DFT results

r2SCAN+rVV10 with HSE06 band edges predicts that N replacing S (NS) in Sr₄SeS₃ in C2/m, monoclinic (4i site at (0.25, 0, 0.75)) (remark: further charges may be stable) has an ε(0/+2) − Ev of 0.58 eV, an Ec − ε(0/+2) of 2.69 eV, an ε(-1/0) − Ev of 1.62 eV and an Ec − ε(-1/0) of 1.65 eV.